V3Ni5 (space group Pbam); DFT (r2SCAN); lattice parameter along the a axis 5.111 Å; lattice constant b 10.21 Å; lattice parameter c 3.453 Å
Mo2CrMn3 (space group R-3m), Ni at the Cr position, sublattice concentration 1/4; DFT (r2SCAN); lattice parameter along the a axis 4.700 Å; lattice parameter c 11.54 Å; average distance from the dopant site to its 6 nearest neighbors 2.379 Å; relative variation of the volume per atom -0.461 %
ScNi4As2 (space group P4_2/mnm); DFT (r2SCAN); lattice parameter along the a axis 7.046 Å; lattice parameter c 3.709 Å
Nb6IrSn (space group Pm-3); DFT (r2SCAN); lattice parameter along the a axis 5.219 Å
Mg6SnO8 (space group Fm-3m), Au at the Mg position, sublattice concentration 1/24; hybrid DFT (HSE06); lattice parameter along the a axis 8.584 Å; average distance from the dopant site to its 6 nearest neighbors 2.284 Å; relative variation of the volume per atom 1.819 %
B5P2AsSb2 (space group Imm2), Te substituting for Sb (site 1 of 2), 1 in 10; DFT (r2SCAN); lattice parameter along the a axis 3.436 Å; lattice constant b 3.437 Å; lattice parameter c 24.49 Å; average distance from the dopant site to its 4 nearest neighbors 2.236 Å; relative variation of the volume per atom 0.035 %
wurtzite-derived Zn2PN3, Sn at the Zn position, sublattice concentration 1/12; hybrid DFT (HSE06); lattice parameter along the a axis 9.437 Å; lattice constant b 5.535 Å; lattice parameter c 4.970 Å; average distance from the dopant site to its 4 nearest neighbors 2.325 Å; relative variation of the volume per atom 3.200 %
AlB2N3 (space group P-4m2), Si at the B position (site 2 of 2), dopant: Si, 12.5%; DFT (r2SCAN); lattice parameter along the a axis 2.761 Å; lattice parameter c 11.91 Å; average distance from the dopant site to its 4 nearest neighbors 1.742 Å; relative variation of the volume per atom 4.193 %